Calculated properties

Compound & Space group & Case & Theory & Remark & Result \\
\hline
CrMoW$_2$N$_4$ & P$\bar{3}$m1 & neutral W vacancy (V$_{W}$), 32-atom simulation cell & DFT-PBEsol & doubtful & mean density of states in a window of roughly ±0.4 eV centred on E$_F$ 0.454 states/eV per atom; spin polarisation near the Fermi level 4.37 %; total spin magnetic moment of the cell 0.316 μ_B; max. atomic spin moment m$_s$ 1.991 μ_B \\
NiPtCu$_4$Fe$_2$ & Amm2 & - & PET-OMat-S (machine-learned potential) & - & incompressibility 158 GPa \\
WHfC & P3m1 & - & DFT-PBEsol & - & lattice constant a 3.093 Å; c lattice constant 4.988 Å; ρ 15.04 g/cc; average distance from each atom to its closest neighbor 2.172 Å; minimum atomic pair distance r$_{min}$ 2.141 Å \\
Ga$_3$InAl$_2$Sb$_6$ & C2 & - & SevenNet-0 (machine-learned potential) & - & ω$_{max}$(Γ) of the simulation cell 202.3 cm^-1; InGaSb$_2$–AlGaSb$_2$ mixing energy (C222 endmembers as reference) -2.930 meV atom⁻¹ \\
AlIn3N2P2 & R3m & - & SevenNet-l3i5 (machine-learned potential) & - & Al$_2$NP–In$_2$NP mixing energy (R3m endmembers as reference) 22.18 meV atom⁻¹ \\
Sb$_2$S$_3$ & R$\bar{3}$m & ultrathin sheet, 2L & PBE+D3(BJ) & - & average distance from each atom to its closest neighbor 2.704 Å; thickness d from the bottommost to the topmost atom 15.58 Å; average layer-to-layer distance 9.090 Å \\
TaTiSi$_4$ & F222 & - & DFT-PBE & - & formation energy per atom -0.52 eV atom⁻¹ \\
Bi$_2$Sb$_2$Se$_3$Te$_3$ & C2/m & (010) facet, 4.2 Å thick & DFT-PBEsol & - & ionization potential 4.79 eV \\